Within PBE, Au1 Cs2 I6 In1 (space group Pmn2_1) is found to have a mean electron effective mass of 0.38 m_e.
Within PBE, ordered SrZr0.5Ti0.5O3 (space group Amm2) is found to have a mean electron effective mass of 0.70 m_e.
B1 N2 Sc1 (space group P-4m2) was studied in PBEsol, where its mean electron effective mass equals 0.66 m_e.
Within PBE, ordered Ba0.5Sr0.5Hf0.5Ti0.5O3 (space group P4/nmm) (-2.25% biaxial strain in the (001) plane) is found to have a mean electron effective mass of 0.66 m_e.
WMo3O12 (space group Pm) (+1.5% biaxial strain in the (001) plane, other dimensions held) was studied in rev-vdW-DF2, where its mean electron effective mass equals 1.08 m_e.
ScTaO4 (space group P-4m2) (on the lattice of YTaO4) was studied in PBE (remark: doubtful), where its mean electron effective mass equals 0.70 m_e.
Within PBE+D3, zinc silicon nitride (space group P3m1) is found to have a mean electron effective mass of 0.23 m_e.
Within PBEsol, C1 O1 S1 Si2 (space group Cc) (-2.4% uniaxial strain along [010], other dimensions held) (remark: doubtful) is found to have a mean electron effective mass of 0.64 m_e.
ordered Hg0.5Zn0.5S (space group Cm) was studied in PBE, where its mean electron effective mass equals 0.07 m_e.
C1 Mg2 Na2 S1 (space group P4mm) (-0.75% biaxial strain in the (001) plane) was studied in r²SCAN, where its mean electron effective mass equals 0.21 m_e.
Be2 Cl1 N2 Y1 (space group P-6m2) was studied in mBJ, where its mean electron effective mass equals 1.31 m_e.
Within PBEsol, GaAlS3 (space group Cc) is found to have a mean electron effective mass of 0.30 m_e.